DFT results

When a (0001) slab of CsAc₂Ag₅Au (P6̄m2) is calculated with r2SCAN, the surface formation energy is 0.30 J m-2.
When a (112̄) slab of Ra₂Pd₂AgTl (Cm) is calculated with r2SCAN, the surface formation energy is 0.53 J m-2.
We ran PBE on a (100) slab of antifluorite Ir₂P (same facet, different termination) and found that its surface formation energy is 1.84 J m-2.
We ran r2SCAN on a (022̄1) slab of SrNi₁₂B₆ (R3̄m) (nonmagnetic calculation) and found that its surface formation energy is 2.05 J m-2.
When a (211) slab of Er₅Pt₃ (I4/mcm) is calculated with r2SCAN, the surface formation energy is 1.04 J m-2.
We ran PBE on a (111) slab of BaIr₂ (Fd3̄m) and found that its surface formation energy is 0.61 J m-2.
We ran r²SCAN+rVV10 on a (101̄4) slab of O3-NaCoO₂ (nonmagnetic calculation) and found that its surface formation energy is 1.34 J m-2.
When a (110) slab of CoBe (Pm3̄m) (nonmagnetic calculation) is calculated with PBE, the surface formation energy is 2.80 J m-2.
When a (110) slab of L12 Pt₃Ga is calculated with r2SCAN, the surface formation energy is 1.84 J m-2.
We ran PBE on a (001) slab of K₂Pt₂Sn (Immm) and found that its surface formation energy is 0.20 J m-2.
When a (001) slab of BaIr₂B₂ (I4/mmm) is calculated with PBE, the surface formation energy is 0.78 J m-2.
When a (001) slab of ThNi₂Ge₂ (I4/mmm) (nonmagnetic calculation) is calculated with r²SCAN+rVV10, the surface formation energy is 1.85 J m-2.
We ran PBE on the (10-11) surface of LiBaPt (P63/mmc) and found that its surface formation energy is 0.52 J m-2.
We ran r2SCAN on a (331) slab of half-Heusler LiAuSb and found that its surface formation energy is 0.65 J m-2.
When a (110) slab of chalcopyrite CuBS₂ is calculated with r²SCAN+rVV10, the surface formation energy is 0.56 J m-2.
We ran PBE on the (10-10) surface of YOs3B2 (P6/mmm) and found that its surface formation energy is 2.37 J m-2.
When a (102̄) slab of Y₂CuO₂Cl₃ (P2₁/m) is calculated with r²SCAN+rVV10 (remark: may be polar), the surface formation energy is 0.52 J m-2.
When the (01-11) surface of Ba4Cu2S3 (P-3m1) is calculated with PBE, the surface formation energy is 0.55 J m-2.
We ran r2SCAN on a (100) slab of PrRhGe₃ (I4mm) and found that its surface formation energy is 1.01 J m-2.
We ran r²SCAN+rVV10 on a (121) slab of LiPaO₃ (Immm) and found that its surface formation energy is 0.81 J m-2.
We ran r2SCAN on a (111) slab of YRh₂Sb (Fm3̄m) and found that its surface formation energy is 1.02 J m-2.
We ran r2SCAN on a (110) slab of AcNiGe₂ (Pmmn) (nonmagnetic calculation) and found that its surface formation energy is 1.08 J m-2.
When a (021) slab of IrBe (Cmcm) is calculated with PBE, the surface formation energy is 2.31 J m-2.
When the (20-21) surface of BaAu5 (P6/mmm) is calculated with r2SCAN, the surface formation energy is 0.75 J m-2.
We ran r2SCAN on a (210) slab of La₃PbB (Pm3̄m) and found that its surface formation energy is 0.92 J m-2.
We ran PBE on the (111) surface of LiYSn (F-43m) and found that its surface formation energy is 0.74 J m-2.
When a (100) slab of ZrNF (P2₁/c) is calculated with r2SCAN, the surface formation energy is 0.82 J m-2.
We ran PBE on a (001) slab of SrY₄In₅ (P4/mmm) and found that its surface formation energy is 0.71 J m-2.
We ran r2SCAN on a (001) slab of SrPdP (P2₁/c) and found that its surface formation energy is 0.76 J m-2.
We ran r²SCAN+rVV10 on a (110) slab of cubic antiperovskite Sr₃BiN and found that its surface formation energy is 0.87 J m-2.
When a (110) slab of TiAl3-type TaGa₃ is calculated with r2SCAN, the surface formation energy is 1.27 J m-2.
When a (210) slab of LaNiSnH (Pnma) (nonmagnetic calculation) is calculated with r²SCAN+rVV10, the surface formation energy is 1.13 J m-2.